Computed values

Crystal, Space group, Case, Method, Result
RuCoCl6, -, two-dimensional structure, AM05, density of states within about 0.2 eV of the Fermi level 0.932 states/eV per atom; spin polarisation near the Fermi level -66.19 %; largest spin moment on one atom 0.498 μB
ZrTaCSi, R3m, at a pressure of 16 GPa, GGA-PBE, density of states within about 0.2 eV of the Fermi level 0.607 states/eV per atom; mean Fermi velocity 4.304 10⁵ m/s
Bi-IV, -, (001) in-plane biaxial strain of +1.6%, GGA-PBE, density of states within about 0.2 eV of the Fermi level 0.512 states/eV per atom
Ti3Ir3GeSi2, P-6, "biaxially strained by +2% in the (0001) plane, cell otherwise fixed", rSCAN, density of states within about 0.2 eV of the Fermi level 0.759 states/eV per atom
SnSiGe2, P3m1, (0001) in-plane biaxial strain of +1%, GGA-PBE, "density of states within about 0.2 eV of the Fermi level 0.075 states/eV per atom; energy relative to the unstrained cell 1.974 meV/atom; mean in-plane stress, positive in tension 1.317 GPa"
TiSe, P63/mmc, (0001) in-plane biaxial strain of -2.4%, rev-vdW-DF2, "density of states within about 0.2 eV of the Fermi level 0.495 states/eV per atom; energy relative to the unstrained cell 11.73 meV/atom; mean in-plane stress, positive in tension -4.760 GPa"
NiAu, C2/m, (100) in-plane biaxial strain of -1%, GGA-PBE, "density of states within about 0.2 eV of the Fermi level 1.214 states/eV per atom; spin polarisation near the Fermi level -65.64 %; largest spin moment on one atom 0.487 μB; energy relative to the unstrained cell 2.617 meV/atom; mean in-plane stress, positive in tension -3.167 GPa"
SbSe3, P4/mmm, -, r2SCAN meta-GGA, density of states within about 0.2 eV of the Fermi level 0.554 states/eV per atom